Calculated properties

Calculations on the initial uptake of tetrakis(dimethylamido)hafnium after the inhibitor (dimethylamino)trimethylsilane (100 Pa; a full layer wherever it stays) on bare W(110) versus 4H-SiC(0001), with one OH on each top Si atom (precursor at 10 Pa) with transition-state theory on r2SCAN+rVV10 (no better than guessing on published processes) (remark: this method missed its lab check on sticking probabilities; first steps on ideal surfaces, not a film's selectivity; this approach missed its lab check on selectivity; uptake on W(110) may be too high; uptake on hydroxylated SiC may be too high) yield a log10 of the uptake rate on W(110) over that on hydroxylated SiC at 150 °C of -11.6, a log10 of the uptake rate on W(110) over that on hydroxylated SiC at 250 °C of -11.0 and a log10 of the uptake rate on W(110) over that on hydroxylated SiC at 350 °C of -9.3.